First-principles data

Mg$_{4}$Rh$_{3}$Cu (#139)
functional: PBEsol
volume per atom: 14.7 Å³/atom

ZrNb$_{3}$CN$_{3}$ (#156), C$_{\mathrm{N}}$ (q = 0) center (site 1 of 3), relative to the pure elements, supercell of 32 atoms
functional: PET-OMAD-S (machine-learned potential)
E$_{form}$: 1.47 eV

Mg$_{2}$Cd$_{3}$S$_{4}$Te (#160), (11$\bar{2}$0) slab, 6.3 Å thin film
functional: PBEsol
CBM depth below vacuum: 3.86 eV

MoSeTe (#186), two-dimensional (2D) nanosheet, layer count 1
functional: evGW0@r2SCAN
theoretical energy gap: 2.11 eV

LaMn$_{2}$Al$_{2}$C (#123), Al$_{\mathrm{i}}$ (q = 0) center, 24-site supercell
functional: PBEsol
near-Fermi-level density of states (DOS, window half-width ≈ 0.4 eV): 0.545 states/eV per atom
spin polarisation in the vicinity of the Fermi level: -7.64 %
cell spin magnetic moment: 5.406 Bohr magnetons
highest spin moment of any atom: 1.239 Bohr magnetons

Sc$_{2}$GeTe (#166)
functional: HISS
near-Fermi-level density of states (DOS, window half-width ≈ 0.4 eV): 0.086 states/eV per atom

Cu2InAlO4 (Imm2)
functional: r²SCAN
a-axis lattice constant: 3.057 Å
lattice parameter b: 22.77 Å
c-axis lattice parameter: 5.408 Å

Ti$_{4}$SiC$_{2}$As (#187)
functional: r²SCAN
near-Fermi-level density of states (DOS, window half-width ≈ 0.4 eV): 0.438 states/eV per atom

Co$_{8}$Al (#139), (100) slab, 11.1 Å thin film
functional: BLYP
near-Fermi-level density of states (DOS, window half-width ≈ 0.2 eV): 1.163 states/eV per atom
spin polarisation in the vicinity of the Fermi level: -67.45 %
highest spin moment of any atom: 1.842 Bohr magnetons

MnCo$_{2}$Ni$_{2}$Pt$_{3}$ (#8)
functional: MACE-MPA-0 (machine-learned potential)
bulk elastic modulus: 198 GPa

AuCu$_{3}$Sn$_{4}$ (#164), Va$_{\mathrm{Cu}}$ (q = 0) center (site 3 of 4), 48-site supercell
functional: r²SCAN
average outward displacement of the defect's nearest neighbors: -0.073 Å
maximum atomic displacement in the host lattice: 0.108 Å

Ti3Nb3Ge2Si (P-62m), (10-10) surface, 17.7 Å film
functional: HSE06
vacuum work function: 4.07 eV

CoFCl, two-dimensional (2D) nanosheet
functional: PBEsol
CBM depth below vacuum: 5.51 eV

NiPt, thin (001)-oriented layer, roughly 8 Å in thickness, outermost Ni sites occupied by Co
functional: PBEsol
theoretical energy gap: 0.00 eV

ScFeCo2C (P4/mmm), Al substituting for Co, 1 in 12
functional: SevenNet-0 (machine-learned potential)
substitution energy E$_{sub}$: 0.26 eV

PdNiTe (#62), (010) slab, 3.7 Å thin film
functional: TM
CBM depth below vacuum: 4.46 eV

Sr8RhAu2 (C2/m), (010) surface, 9.6 Å film
functional: BEEF-vdW
near-Fermi-level density of states (DOS, window half-width ≈ 0.2 eV): 0.622 states/eV per atom

CrB-type YSi, (001) slab, 17.1 Å thin film
functional: LDA
remark: doubtful: it includes the strain energy of another functional's geometry
γ$_{surf}$: 1.54 J m⁻²

TaPtSe$_{3}$Te (#8)
functional: LDA
near-Fermi-level density of states (DOS, window half-width ≈ 0.4 eV): 0.477 states/eV per atom

HfMn2Pt9 (P4/mmm)
functional: PBEsol
bulk elastic modulus: 250 GPa

wolframite-type ScNbO$_{4}$ (#13), P$_{\mathrm{O}}$ center (next to 1 Nb and 2 Sc), on 1 of 16 sublattice sites
functional: r²SCAN
cell spin magnetic moment: 1 Bohr magnetons
highest spin moment of any atom: 0.409 Bohr magnetons

B2 TiCo, In$_{\mathrm{Ti}}$ center, on 1 of 16 sublattice sites
functional: PBEsol+DMFT
long-time d-shell moment in the paramagnet (maximum over sites): 0.558 Bohr magnetons
largest unscreened (instantaneous) d-shell local moment: 1.624 Bohr magnetons

In5PAs4 (Imm2), (100) surface, 6.4 Å film
functional: r²SCAN
VBM depth below vacuum: 5.19 eV

SnBiSe (#156)
functional: HSE06
theoretical energy gap: 0.21 eV

Y$_{3}$RuO$_{7}$ (#20), Zr$_{\mathrm{Y}}$ center (6-fold site), on 1 of 12 sublattice sites
functional: PBEsol
remark: not the ground state
substitution energy E$_{sub}$: -0.35 eV

Fe6Co4PdNi (P4mm)
functional: WC
near-Fermi-level density of states (DOS, window half-width ≈ 0.4 eV): 0.934 states/eV per atom
spin polarisation in the vicinity of the Fermi level: -63.61 %
highest spin moment of any atom: 2.819 Bohr magnetons

PtPd8Sn2, (001) film, about 12 Å thick (on the ordered crystal's own axes), with Ni for the outermost Pd
functional: AM05
vacuum work function: 4.17 eV

Sr$_{2}$MgIn$_{2}$ (#127), (100) slab, 11.9 Å thin film
functional: PBEsol
near-Fermi-level density of states (DOS, window half-width ≈ 0.2 eV): 0.768 states/eV per atom

Mn$_{2}$Zn$_{5}$Ga (#55), Va$_{\mathrm{Zn}}$ (q = 0) center (site 3 of 3), 32-site supercell
functional: PBEsol
near-Fermi-level density of states (DOS, window half-width ≈ 0.4 eV): 0.513 states/eV per atom
spin polarisation in the vicinity of the Fermi level: -13.67 %
cell spin magnetic moment: 19.74 Bohr magnetons
highest spin moment of any atom: 2.703 Bohr magnetons

YGe (I41/amd), (001) surface, 5.3 Å film
functional: LDA
vacuum work function: 3.04 eV

Cs$_{2}$SnHgBr$_{6}$ (#225), Va$_{\mathrm{Sn}}$ (q = 0) center, relative to the pure elements, supercell of 40 atoms
functional: r2SCAN+D3(BJ)
remark: doubtful
E$_{form}$: 1.04 eV

MgCd4Se5 (Cm)
functional: PBEsol
remark: without LO-TO splitting
highest Γ-point phonon frequency: 280 1/cm